Formula; System; Method; Remark; Segregation energy from its most stable site in bulk Mo (negative if bound) [eV]
N diffusion along the coincidence interface of Mo(110) with N-terminated TiN(111); matched at 14:13 surface cells, rotated by 0.8°, TiN strained by 0.2% and -2.7%; RPBE; "the same calculation in r2SCAN missed its lab check; an idealized interface"; -1.60
B diffusion along the coincidence interface of Mo(110) with Si-terminated 3C-SiC(111); matched at 6:5 surface cells, rotated by 19.5°, SiC strained by 2.3% and 0.2%; PBEsol; "the same calculation in r2SCAN missed its lab check; an idealized interface; some host atoms leave their sites in the lowest form"; -2.11